Computed values

Al₁ on 3% biaxially strained (tensile) monolayer MoS2 by HSE06//r2SCAN+rVV10 (remark: the same calculation in r2SCAN+rVV10 missed its lab check on barriers; the program warned about an electronic state; may depend on the cell and k-mesh) -> hopping diffusion barrier in the easiest direction 0.267 eV
lone Pt adatom on 1.5% biaxially compressed Cu(110) by GGA-PBEsol (remark: not checked against measurements) -> hopping diffusion barrier in the easiest direction 0.511 eV, hopping diffusion barrier in the second easiest direction 2.132 eV, barrier for exchange with a surface atom 0.257 eV
isolated Mo adatom on Al(111) whose top layer contains Sn at a fraction of 1/4 by RPBE (remark: not checked against measurements; the adatom is metastable, as it's lower once it enters or rearranges the surface; the adatom is partly embedded, or the surface buckles under it; the added element's arrangement is assumed) -> hopping diffusion barrier in the easiest direction 1.217 eV, barrier for exchange with a surface atom 0.450 eV